At the rev-vdW-DF2 level, the reaction SiBr3* → SiBr2* + Br* on Mo(110) (remark: this method missed its lab check; the saddle is mainly another motion than the bond's breaking; further bonds break past the saddle) shows an E_a from the adsorbed reactant of 0.03 eV.